Simulation summary

Si dangling bond (backed by two Ge and one Si) with added OH near the interface of HfO2/SiO2 on Si0.75Ge0.25(001) strained to Si, 0.6 Å into Si0.75Ge0.25 from interface 4, bottom Si0.75Ge0.25 (001) face / SiO2 by r2SCAN meta-GGA (remark: one site in one model; the site was built around H, so may be tight; a lower structure may be missing; not checked against measurements) => binding energy (positive if bound) relative to a free OH radical, charge 0 before and after 4.33 eV, binding energy (positive if bound) relative to a free OH radical (Fermi level at the VBM of Si0.75Ge0.25) 4.33 eV, binding energy (positive if bound) relative to a free OH radical (Fermi level at mid-gap of Si0.75Ge0.25) 4.32 eV, binding energy (positive if bound) relative to a free OH radical (Fermi level at the CBM of Si0.75Ge0.25) 4.04 eV